A Ge dopant on a C site (Ge_{C}) (site 3 of 3) in monoclinic KHgC3N3S3 (P21/m, No. 11) (1 in 12) was studied in DFT-HSE06 (remark: doubtful: the cell isn't fully relaxed), where its calculated widest gap near the Fermi level equals 2.612 eV and its calculated gap between filled and empty levels equals 2.612 eV. Within DFT (LDA), Co$_{2}$SiZn (110) (P4/mmm, No. 123) (film 11.4 angstroms in thickness) (remark: doubtful: it includes the strain energy of another functional's geometry) is found to have a surface energy of 2.31 J/m². Within DFT-HSE06, a neutral Nb monovacancy (V$_\text{Nb}$) (site 1 of 5) in Nb$_{14}$SbTa (P4/mmm, No. 123) (relative to the pure elements, supercell of 32 atoms) (remark: doubtful: it includes the strain energy of another functional's geometry) is found to have a defect formation energy of 2.90 eV. Within DFT (LDA), a neutral Ga monovacancy (V$_\text{Ga}$) (next to 3 As and 1 P) in As$_{2}$GaIn$_{2}$P (P3m1, No. 156) (48-atom simulation cell) (remark: doubtful: the moment doesn't fit the electron count, so bands are partly filled on this k-mesh) is found to have a net spin moment of the cell of 0.529 μB and a largest spin moment on one atom of 0.125 μB. Ga$_{2}$S$_{2}$Te (010) (Cc, No. 9) (film 13.9 angstroms in thickness) was studied in DFT-PBEsol, where its surface energy equals 0.55 J/m². Pt$_{6}$SiY$_{2}$ (R-3m, No. 166) was studied in DFT-r2SCAN, where its energy of formation equals -1.18 eV per atom. Within r2SCAN+D3(BJ), a substitutional Bi impurity at the Sn site (Bi$_\text{Sn}$) in CdCu$_{2}$S$_{3}$SeSn (Cm, No. 8) (1 in every 4 substituted) (remark: doubtful: the moment doesn't fit the electron count, so bands are partly filled on this k-mesh) is found to have a net spin moment of the cell of 0.773 μB and a largest spin moment on one atom of 0.088 μB. CuIrO$_{4}$ (I4$_{1}$md, No. 109) was studied in DFT-PBEsol, where its bulk modulus equals 212 GPa. A free-standing 2D crystal of ordered In$_{0.5}$Ga$_{0.5}$Te (P-3m1, No. 164) (number of layers: 2) was studied in r2SCAN+D3(BJ), where its ionization potential equals 5.17 eV. Within r2SCAN+SOC, a neutral Cu vacancy in Pt2CuGa (I4/mmm) (32-atom cell, from the pure elements) is found to have a defect formation energy of 0.54 eV. Within DFT-HSE06, BaZn (10-10) (P6$_{3}$/mmc, No. 194) (film 12.0 angstroms in thickness) is found to have a work function of 2.55 eV. Within r2SCAN+rVV10, a substitutional Ni impurity at the Co site (Ni$_\text{Co}$) in CoRuScZr (F-43m, No. 216) (1 in every 8 substituted) (remark: doubtful: the cells may be in different spin or electronic states, so their differences needn't come from the stated change) is found to have a substitution energy of -1.51 eV. Within DFT-PBEsol, Co$_{11}$IrPd$_{12}$ (P3m1, No. 156) is found to have a density of states within about 0.4 eV of the Fermi level of 1.080 states/eV per atom, a spin polarisation near the Fermi level of -51.06 % and a largest spin moment on one atom of 1.997 μB. Within DFT-PBEsol, CoGe$_{2}$Hf (P4/nmm, No. 129) is found to have a density of states within about 0.4 eV of the Fermi level of 0.541 states/eV per atom. Within DFT-r2SCAN, a neutral Ge monovacancy (V$_\text{Ge}$) (next to 6 Pd, 2 Ti and 1 W) in Ge$_{3}$Pd$_{3}$Ti$_{2}$W (Amm2, No. 38) (36-atom simulation cell) is found to have a density of states within about 0.4 eV of the Fermi level of 0.664 states/eV per atom. A substitutional Sn impurity at the Si site (Sn$_\text{Si}$) (4-fold site) in CoGe$_{2}$PdSi$_{2}$ (R3m, No. 160) (1 in every 8 substituted) was studied in DFT-r2SCAN, where its substitution energy equals 0.46 eV. ScSiY (100) (I4/mmm, No. 139) (film 4.2 angstroms in thickness) was studied in SevenNet-l3i5 (machine-learned potential), where its surface energy equals 0.98 J/m². Within TM, a substitutional Ta impurity at the Y site (Ta$_\text{Y}$) in Pt$_{2}$ScY (P2$_{1}$/m, No. 11) (1 in every 8 substituted) (remark: doubtful: it includes the strain energy of another functional's geometry) is found to have a substitution energy of 1.53 eV. Within HISS, a thin (100)-oriented layer of Cd$_{2}$HgTe$_{3}$ (~14 Å thick ({11-20} of the parent hexagonal lattice), outermost Te replaced by S) is found to have a calculated band gap of 1.92 eV. Within SOGGA, AlNSiTi (11-20) (P6$_{3}$mc, No. 186) (film 7.1 angstroms in thickness) (remark: doubtful: a label or description may not fit the structure that was computed) is found to have a work function of 3.55 eV. Within DFT-r2SCAN, Al$_{5}$CoNb (P4/mmm, No. 123) is found to have a volume of 15.1 Å³ per atom. Within DFT-HSE06, a substitutional Zn impurity at the Si site (Zn$_\text{Si}$) in HfNi$_{2}$Si$_{2}$ (I4/mmm, No. 139) (1 in every 10 substituted) (remark: doubtful: it includes the strain energy of another functional's geometry) is found to have a substitution energy of 1.89 eV. A sheet of AgCrO3F (C2/m) (1 layer) was studied in r2SCAN+D3(BJ), where its energy of formation equals -1.45 eV per atom. GaPt$_{8}$ (I4/mmm, No. 139) was studied in DFT-HSE06, where its density of states within about 0.4 eV of the Fermi level equals 0.717 states/eV per atom. Within DFT-r2SCAN, a substitutional Bi impurity at the Po site (Bi$_\text{Po}$) in H$_{4}$La$_{2}$Po (R-3m, No. 166) (1 in every 4 substituted) is found to have a calculated widest gap near the Fermi level of 1.153 eV and a calculated gap between filled and empty levels of 0.000 eV. Within DFT-HSE06, RuRh2Co2 (P3m1) is found to have a density of states within about 0.4 eV of the Fermi level of 0.570 states/eV per atom, a spin polarisation near the Fermi level of -9.86 % and a largest spin moment on one atom of 2.320 μB. A neutral Sr monovacancy (V$_\text{Sr}$) (14-fold site) in ordered Sr$_{1.5}$Ca$_{0.5}$Zn (P4/mmm, No. 123) (relative to the pure elements, supercell of 24 atoms) was studied in DFT-HSE06 (remark: doubtful: it includes the strain energy of another functional's geometry), where its defect formation energy equals 2.00 eV. Within SCAN+rVV10, Cs3PtH5 (P4/mbm) is found to have a calculated widest gap near the Fermi level of 2.213 eV and a calculated gap between filled and empty levels of 2.213 eV. Within rVV10, a free-standing 2D crystal of In$_{2}$S$_{3}$ (Cm, No. 8) (number of layers: 2) (remark: doubtful) is found to have an ionization potential of 6.59 eV. A neutral Ni monovacancy (V$_\text{Ni}$) in Ni$_{2}$PdSc (P4/mmm, No. 123) (32-atom simulation cell) was studied in DFT-r2SCAN, where its density of states within about 0.4 eV of the Fermi level equals 0.652 states/eV per atom, its spin polarisation near the Fermi level equals -51.14 % and its largest spin moment on one atom equals 0.468 μB. A neutral O monovacancy (V$_\text{O}$) (next to 1 Fe) in FeO$_{8}$SbSr$_{4}$ (Cmmm, No. 65) (28-atom simulation cell) was studied in HSE12 (remark: not the ground state; doubtful), where its calculated widest gap near the Fermi level equals 1.388 eV. Within r2SCAN+SOC, neutral antisite Sb on the Pd sublattice (Sb$_\text{Pd}$) (site 1 of 3) in Ba$_{2}$MgPd$_{4}$Sb$_{3}$ (P-4m2, No. 115) (40-atom simulation cell) is found to have a density of states within about 0.4 eV of the Fermi level of 0.409 states/eV per atom.